Computed values

CH3 adsorbed on Si-terminated IrSi(011) (axes b < a < c) precovered with 3.2 (Cp) per nm², periodic surface cell of 1.57 square nanometres / RPBE//rev-vdW-DF2 (remark: the same calculation in rev-vdW-DF2 missed its lab check on clean surfaces) / ΔE_ads (negative for stable adsorption): -1.77 eV